gaseous Rh(C4H6), name: (butadiene)rhodium
functional: PBE0-D3(BJ)//ωB97X-D3(BJ)
remark: not checked against measurements; a ground state's spin is unsure
EA (adiabatic): 0.41 eV
vertical detachment energy (VDE) of the anion: 0.61 eV

wz-GaN with a cation-site B concentration of 16.7%, (0001) thin film under +1% biaxial strain, one quasirandom Ga40B8N48 supercell, monodomain state
functional: DFT (r2SCAN)
remark: the same calculation in r2SCAN+rVV10 missed its lab check; linear only in small strains; functionals disagree widely
effective thin-film piezoelectric coefficient d33,f (substrate-clamped, along the surface normal): 0.02 pm/V

surface reaction Al(CH3)2Cl2_ads → Al(CH3)2Cl_ads + Cl_ads on NiAl(110), Al/Ni termination
functional: harmonic transition-state theory on optB88-vdW//rev-vdW-DF2
remark: the same calculation in rev-vdW-DF2 missed its lab check on barriers
log10(k1/s⁻¹), forward step, T = 200 °C: 8.8
log10(k1/s⁻¹), forward step, T = 300 °C: 9.4
log10(k1/s⁻¹), forward step, T = 400 °C: 9.9
log10 of the reverse reaction rate per site in s⁻¹ at unit coverages and 300 °C: 10.1

aqueous-phase attack of the OH⁻ ion that cleaves the Si–N bond of Si(NHSiH3)(NH2)2-NH2 (a cluster representing silicon nitride), microsolvated by 3 extra waters, 1 mol/L etchant, associative route
functional: ωB97M-V/C-PCM//B3LYP-D4
remark: this method missed its lab check; in ωB97M-V/SMD it lies below a neighboring minimum, so is no barrier from that side
TS3 free energy vs. free reactants (Si-N bond rupture, 25 °C): 24.2 kJ mol⁻¹

AlN(0001), with NH2 on three in four of the top Al atoms and NH3 on the rest, after replacing 1.0 NH2 per nm² by Br, reaction NH2(surface) + 1/2 Br2(g) → Br(surface) + 1/2 N2(g) + H2(g), 1.00 nm² cell
functional: rev-vdW-DF2//r²SCAN+rVV10
remark: not checked against measurements; the polar slab has an unscreened field
integral reaction energy at this coverage, averaged from zero coverage: -0.47 eV

alpha-cristobalite SiO2 (101) surface, single silanol coverage 4.9 /nm², reaction O-Ru(EtCp)* + H2O → O-Ru(OH)* + EtCpH (co-reactant's ligand exchange; following O-H* + Ru(EtCp)(dmpd) → O-Ru(EtCp)* + Hdmpd; the grafted Ru is bonded to one O and one OH of the surface; dmpd = 2,4-dimethylpentadienyl), in-plane supercell area 1.63 nm²
functional: transition-state theory on rev-vdW-DF2//r²SCAN+rVV10
remark: r2SCAN+rVV10 missed its lab check on barriers; a lower path may exist; a spin crossing wasn't calculated; the products lie above the transition state
decadic logarithm of the rate per available site in 1/s, from the gas phase over the barrier, at 1 Torr and 100 °C: 1.7
decadic logarithm of the rate per available site in 1/s, from the gas phase over the barrier, at 1 Torr and 200 °C: 1.5
decadic logarithm of the rate per available site in 1/s, from the gas phase over the barrier, at 1 Torr and 300 °C: 1.4
decadic logarithm of the rate per available site in 1/s, from the gas phase over the barrier, at 1 Torr and 400 °C: 1.3
log10 of the rate constant in s⁻¹ from the adsorbed state at 100 °C: 2.1
log10 of the rate constant in s⁻¹ from the adsorbed state at 200 °C: 4.2

the reaction (MeCp)* → cyclo[C(CH2)CHCHCHCH]* + H* on Pt(111)
functional: harmonic transition-state theory on optB88-vdW//rev-vdW-DF2
remark: the same calculation in rev-vdW-DF2 missed its lab check on barriers
log10(k1/s⁻¹), forward step, T = 200 °C: 5.5
log10(k1/s⁻¹), forward step, T = 300 °C: 6.9
log10(k1/s⁻¹), forward step, T = 400 °C: 7.9
log10 of the reverse reaction rate per site in s⁻¹ at unit coverages and 300 °C: 3.7

gaseous BMe(PH3), name: methyl(phosphine)boron
functional: B2GP-PLYP-D3(BJ)//ωB97X-D3(BJ)
remark: not checked against measurements; a ground state's spin is unsure
IP_vert: 6.60 eV
EA (adiabatic): 0.22 eV